Calculated properties

At the r2SCAN+rVV10 level, the reaction O-WF5* + SiH4 → O-WHF4* + SiH3F (ligand swap with a co-reactant; following O-H* + WF6 → O-WF5* + HF; the grafted W is bonded to one O of the surface) on α-cristobalite SiO2(101) with 4.9 single silanols per nm² (1.63 nm² cell) (remark: not checked against measurements) shows a transition-state energy relative to the adsorbed state of 1.02 eV, a TS energy vs. separated reactants of 0.74 eV, a reverse activation barrier measured from the adsorbed final state of 0.57 eV and a ΔE‡_overall, largest rise from any state to a subsequent one, desorption step included of 1.02 eV.
At the RPBE//r2SCAN+rVV10 level, the reaction GeCl2(g) + H* → GeHCl2* (insertion in a surface bond) at a surface Si atom on H-covered Si(001)-2×1 (2.36 nm² cell) (remark: not checked against measurements) shows a transition-state energy above the adsorbed reactants of 1.05 eV, an energy of the transition state with respect to the infinitely separated reactants of 1.37 eV, an Ea,rev of 1.52 eV and an overall Ea (max. rise from any state to a later state) of 1.37 eV.